Crystal; Symmetry; Case; Theory; Lattice parameter a [Å]; b-axis lattice constant [Å]; Unit cell dimension c [Å]; Density ρ [g/cc]; Average nearest-neighbour interatomic distance [Å]; d_min(S–first shell) [Å]
TiHfS3Se; No. 6; +0.5% biaxial strain in the (100) plane; HSE06+D3; 6.010; 3.556; 6.155; 5.069; 2.468; 2.440